ZrIn3, thin film exposing the (100) face, about 11 Å thick, with Pb for the outermost In | PBEsol | mean nearest-neighbor separation: 3.028 Å | thickness d from the bottommost to the topmost atom: 9.085 Å | first-neighbor distance from a substitutional site to the film's host atoms: 3.114 Å
monoclinic Cd3SSe2 [Cc, No. 9], (010)-oriented surface, 6.4 Å film | HSE06 | mean nearest-neighbor separation: 2.526 Å | height difference between the highest and lowest nuclei in the film: 4.731 Å | shortest nearest-neighbor distance: 2.470 Å